Calculated properties

At the DFT (r2SCAN) level, Ca3Ni2Ga4 in C2/m shows a plasma frequency of 3.03 eV, a rms Fermi velocity of 3.89 ×10⁵ m/s, a resistivity times mean free path of 22.0 ×10⁻¹⁶ Ω m², a lowest plasma frequency of 2.10 eV, a highest plasma frequency of 3.80 eV and a resistivity times mean free path along best axis of 14.6 ×10⁻¹⁶ Ω m².